Calculated properties

h-boron nitride, magnesium dopant on a boron site neighboring an oxygen dopant on a nitrogen site, at the measured lattice, charge +1, spin 1/2, about Cs symmetry, nucleus: N with 3 B at 1.44 to 1.45 Å, 2.43 Å from the atom with the most spin, mean of 2 alike, the lower in isotropic coupling's size of 2 such by HSE06 hybrid DFT (remark: the sign means little, as η is near 1) -> ¹⁴N NQCC 0.17 MHz, asymmetry of the EFG tensor 0.92
wurtzite AlN (P63mc), Ge on Al's site next to a vacancy of Al, charge +1, spin 3/2, about Cs symmetry, nucleus: N with 1 Ge at 1.81 Å and 2 Al at 1.85 Å, 3.41 Å from the atom with the most spin by r²SCAN on HSE06 geometries -> ¹⁴N NQCC 1.81 MHz, Voronoi spin population of the atom 0.209 electrons
alpha-gallium nitride, iron dopant on a gallium site neighboring a magnesium dopant on a gallium site, charge 0, spin 2, about Cs symmetry, nucleus: N with 1 Fe at 1.93 Å and 3 Ga at 1.96 to 1.98 Å, 1.93 Å from the atom with the most spin by DD-PBE0 on HSE06 geometries (remark: the sign means little, as η is near 1) -> ¹⁴N NQCC -0.66 MHz
β-silicon nitride, silver dopant on a silicon site, charge +1, spin 2, about Cs symmetry, nucleus: N with 2 Si at 1.71 Å and 1 Ag at 2.05 Å, 3.08 Å from the atom with the most spin by r²SCAN on HSE06 geometries (remark: the ground state is unsure) -> ¹⁴N NQCC 2.65 MHz, Voronoi spin population of the atom 0.495 electrons
orthorhombic disilicon dinitride oxide (Cmc2$_{1}$, no. 36), boron dopant on a silicon site neighboring a phosphorus dopant on a silicon site, charge -1, spin 1/2, about C1 symmetry, nucleus: N with 3 Si at 1.71 to 1.75 Å, 3.03 Å from the atom with the most spin by r²SCAN on HSE06 geometries (remark: this charge is never the stable one) -> ¹⁴N NQCC -2.25 MHz, Voronoi spin population of the atom 0.049 electrons
alpha-alumina (R-3c, no. 167), germanium dopant on an aluminum site neighboring a nitrogen dopant on an oxygen site, charge +1, spin 1/2, about C1 symmetry, nucleus: N with 1 Ge at 1.85 Å and 3 Al at 1.92 to 2.10 Å, part of the defect and with the most spin by r²SCAN on HSE06 geometries -> ¹⁴N NQCC 5.17 MHz, Voronoi spin population of the atom 0.793 electrons